DFT results

trigonal HfZr2S3Se3 [P3m1] by PET-MAD-S 1.6+D3(BJ) (machine-learned potential) => elastic modulus C44 9.43 GPa, Voigt-Reuss-Hill Poisson ratio ν_VRH 0.234
trigonal Al2NP [P3m1] by PET-OMat-S (machine-learned potential) => elastic modulus C44 53.86 GPa
NiBi4 [P4/nbm] by MACE-MPA-0 (machine-learned potential) => elastic modulus C44 3.29 GPa
CsPbBrCl2 [P4/mmm] by PET-OMat-S (machine-learned potential) => elastic modulus C44 4.44 GPa, Voigt-Reuss-Hill Poisson ratio ν_VRH 0.312, isotropic aggregate VP 2.797 km/s, transverse sound velocity vt of the polycrystalline aggregate 1.461 km/s, Debye temperature from elastic wave velocities 142.8 K
rhombohedral CsKPtCl3Br3 [R3m], fixed CsRbPtCl3Br3 cell by PET-MAD-S 1.6 (machine-learned potential) => elastic modulus C44 5.42 GPa
fluorite-type PtAl2 [Fm-3m] by PBE => elastic modulus C44 44.86 GPa, Voigt-Reuss-Hill Poisson ratio ν_VRH 0.363, isotropic aggregate VP 4.812 km/s, transverse sound velocity vt of the polycrystalline aggregate 2.232 km/s, Debye temperature from elastic wave velocities 288.2 K
Au [Fm-3m] by WC => elastic modulus C44 34.93 GPa, Voigt-Reuss-Hill Poisson ratio ν_VRH 0.435, isotropic aggregate VP 3.277 km/s, transverse sound velocity vt of the polycrystalline aggregate 1.112 km/s, Debye temperature from elastic wave velocities 146.1 K; vs experiment: C44 = 42.4 GPa (cubic, single crystal, 298 K, adiabatic), Poisson's ratio = 0.42 (fcc, as drawn), longitudinal speed of sound = 3.24 km/s (approximate), transverse speed of sound = 1200 m/s (293 K, hard-drawn), Debye temperature = 165 K (fcc)
tetragonal WTeO6 [P4/mmm] by MACE-MPA-0 (machine-learned potential) => elastic modulus C44 65.55 GPa
rhombohedral Mg2TiSiO6 [R3] by rigid-ion Morse (force field) => elastic modulus C44 56.37 GPa, Voigt-Reuss-Hill Poisson ratio ν_VRH 0.306, isotropic aggregate VP 8.742 km/s, transverse sound velocity vt of the polycrystalline aggregate 4.624 km/s, Debye temperature from elastic wave velocities 716.6 K
Sr4SeS3 [Pm-3m] by PBEsol => elastic modulus C44 24.75 GPa, Voigt-Reuss-Hill Poisson ratio ν_VRH 0.233, isotropic aggregate VP 4.896 km/s, transverse sound velocity vt of the polycrystalline aggregate 2.888 km/s, Debye temperature from elastic wave velocities 315.6 K
Sn3Si2 [R3m] by MACE-MPA-0 (machine-learned potential) => elastic modulus C44 15.87 GPa
trigonal RuCoRh [P3m1] by MACE-MPA-0 (machine-learned potential) => elastic modulus C44 126.7 GPa, Voigt-Reuss-Hill Poisson ratio ν_VRH 0.269, isotropic aggregate VP 6.452 km/s, transverse sound velocity vt of the polycrystalline aggregate 3.628 km/s, Debye temperature from elastic wave velocities 508.6 K